Computed values

* BaOsTeO6 (P312, no. 149), neutral point defect O_{i}, 27-atom simulation cell: DFT (PBEsol) (remark: doubtful) theoretical widest gap near the Fermi level 0.237 eV
* Cs4OBr2 (I4/mmm, no. 139): DFT-LDA theoretical band gap 0.54 eV
* Ti3Ir2NiGaSi2 (Amm2, no. 38): r2SCAN+rVV10 density of states within about 0.4 eV of the Fermi level 0.595 states/eV per atom, energy of mixing from Ti3Ir2NiGa3 and Ti3Ir2NiSi3 in the P-62m structure -12.29 meV/atom
* TiNbSi (Ima2, no. 46): DFT-LDA (remark: doubtful: it includes the strain energy of another functional's geometry) formation energy -0.68 eV per atom
* K2NiF4-type Ca2SiO4, point defect Ni_{Ca}, doped with 10% nickel: HSE06 hybrid DFT theoretical widest gap near the Fermi level 4.139 eV, theoretical gap between filled and empty levels 4.139 eV, net spin moment of the cell 2 μB, largest spin moment on one atom 1.752 μB
* TlKRb2I4 (P2/m), neutral K-on-Rb antisite defect (site 1 of 2), vs. pure elements, 32 atoms/cell: SOGGA (remark: doubtful: it includes the strain energy of another functional's geometry) formation energy 0.10 eV
* cubic InN: HSE06 hybrid DFT theoretical widest gap near the Fermi level 0.528 eV, theoretical gap between filled and empty levels 0.528 eV; vs lab value: band gap = 0.61 eV (zincblende, direct)
* MgRuNiGa (F-43m, no. 216), neutral point defect Ni_{Ru}, supercell size: 32 atoms, reference: pure elements: HSE06 hybrid DFT (remark: doubtful: it includes the strain energy of another functional's geometry) formation energy -0.55 eV